Calculated properties

compound	space group	functional	remark	result
AuCu3-type Tl₃Y	-	PBEsol + Boltzmann transport with electron-phonon scattering	the same calculation in r2SCAN missed its lab check	phonon-limited electrical resistivity at 295 K 15.7 uOhm cm; phonon-limited electron mean free path at 295 K, calculated as ρλ divided by the phonon-limited resistivity 7.35 nm
T1-Mo₅Si₃	-	r²SCAN + Boltzmann transport	this method missed its lab check; the mean free path is too short for Boltzmann transport to be reliable	phonon-limited electrical resistivity along a at 295 K 39.7 uOhm cm; electron-phonon resistivity at 295 K along [001] 47.9 uOhm cm; orientationally averaged phonon-limited resistivity at 295 K 42.1 uOhm cm
PdSc	Pm3̄m, no. 221	r²SCAN + Boltzmann transport with electron-phonon scattering	this method missed its lab check	phonon-limited electrical resistivity at 295 K 10.2 uOhm cm; phonon-limited electron mean free path at 295 K, calculated as ρλ divided by the phonon-limited resistivity 7.67 nm
CsCl-type CuSc	-	r²SCAN + Boltzmann transport	this method missed its lab check	phonon-limited electrical resistivity at 295 K 22.6 uOhm cm; phonon-limited electrical resistivity at 373 K 28.8 uOhm cm; phonon-limited electrical resistivity at 673 K 51.7 uOhm cm
kotulskite (PdTe)	P6₃/mmc, no. 194	PBEsol + Boltzmann transport with electron-phonon scattering	the same calculation in r2SCAN missed its lab check; may not be converged	phonon-limited electrical resistivity along a at 295 K 28.2 uOhm cm; electron-phonon resistivity at 295 K along [001] 18.4 uOhm cm; electron-phonon resistivity ρ_e-ph at 295 K (inverse of the orientationally averaged conductivity) 23.9 uOhm cm; phonon-limited electron mean free path at 295 K, calculated as ρλ divided by the phonon-limited resistivity 4.41 nm
Ga₂RuLi	Fm3̄m, no. 225	PBEsol + Boltzmann transport with electron-phonon scattering	the same calculation in r2SCAN missed its lab check	phonon-limited electrical resistivity at 295 K 18.6 uOhm cm; phonon-limited electron mean free path at 295 K, calculated as ρλ divided by the phonon-limited resistivity 4.64 nm
Zr₂Mg	R3̄m, no. 166	RPBE + Boltzmann transport with electron-phonon scattering	the same calculation in r2SCAN missed its lab check	phonon-limited electrical resistivity along a at 295 K 39.4 uOhm cm; electron-phonon resistivity at 295 K along [001] 187 uOhm cm; electron-phonon resistivity ρ_e-ph at 295 K (inverse of the orientationally averaged conductivity) 53.5 uOhm cm; phonon-limited electron mean free path at 295 K, calculated as ρλ divided by the phonon-limited resistivity 4.02 nm
B20 RhSi	-	RPBE + Boltzmann transport	the same calculation in r2SCAN missed its lab check	phonon-limited electrical resistivity at 295 K 70.5 uOhm cm; phonon-limited electrical resistivity at 373 K 84.4 uOhm cm; phonon-limited electrical resistivity at 673 K 120 uOhm cm
AuCu3-type In₃Y	Pm3̄m, no. 221	r²SCAN + Boltzmann transport	this method missed its lab check	phonon-limited electrical resistivity at 295 K 13.3 uOhm cm; phonon-limited electrical resistivity at 373 K 16.7 uOhm cm; phonon-limited electrical resistivity at 673 K 29.4 uOhm cm
B2 ReTi	-	PBEsol + Boltzmann transport	the same calculation in r2SCAN missed its lab check	phonon-limited electrical resistivity at 295 K 5.33 uOhm cm; phonon-limited electrical resistivity at 373 K 6.99 uOhm cm; phonon-limited electrical resistivity at 673 K 13.4 uOhm cm
NiSc	Pm3̄m, no. 221	r²SCAN + Boltzmann transport	this method missed its lab check	phonon-limited electrical resistivity at 295 K 8.29 uOhm cm; phonon-limited electrical resistivity at 373 K 10.6 uOhm cm; phonon-limited electrical resistivity at 673 K 19.4 uOhm cm
GaPtLi₂	F4̄3m, no. 216	PBEsol + Boltzmann transport	the same calculation in r2SCAN missed its lab check	phonon-limited electrical resistivity at 295 K 8.26 uOhm cm; phonon-limited electrical resistivity at 373 K 10.7 uOhm cm; phonon-limited electrical resistivity at 673 K 19.6 uOhm cm